Calculated properties

Formula	Case	Functional	Remark	Core-level Zn 2p3/2 binding-energy shift (relative to the substrate's own line) [eV]
hydroxylated (0001) surface of wurtzite ZnO with 5.6 bridging OH groups per nm²	Zn atom (in C2H5OZn; bonded to O, and to 2 O of the surface) of the adsorbed product of the step O-ZnEt* + N2O → O-Zn(OEt)* + N2 (earlier: ZnEt2 binds at O-H and loses Et as C2H6), adsorption density 0.92 nm⁻²	HSE06 ΔSCF on r2SCAN+rVV10 geometries	its lab check passed, but had no case like this; the slab has an unscreened polarization field; the slab's own field lowers the top's lines by roughly 0.2 eV against the substrate's; the product may have lower forms	0.82